Computed values

monoclinic gallium oxide, Fe_Ga, charge -1, spin 2, on the Ga site with 6 O at a mean 2.00 Å, about Cs symmetry, nucleus: Ga with 4 O at 1.80 to 1.88 Å, 3.28 Å from the atom with the most spin, mean of 2 alike by r2SCAN on HSE06 geometries → ⁶⁹Ga quadrupole coupling constant -20.6 MHz, Voronoi spin population of the atom 0.003 electrons
gallium nitride (GaN), Mn_Ga-Ge_Ga, charge +1, spin 2, about C1 symmetry, nucleus: Ga with 4 N at 1.93 to 1.98 Å, 3.18 Å from the atom with the most spin by hybrid DFT (HSE06) → ⁶⁹Ga quadrupole coupling constant 10.5 MHz, η_Q 0.88, Voronoi spin population of the atom 0.007 electrons, local s-channel spin population (PAW-sphere projection) 0.004 electrons, PAW-sphere p spin population of the atom 0.005 electrons, integrated d spin density inside the atomic PAW sphere -0.001 electrons